mBEEF run on PdAuSn8 (P2/c, No. 13), 2 + 2 superlattice (remark: doubtful: it includes the strain energy of another functional's geometry) finished: formation energy from the elements = -0.17 eV per atom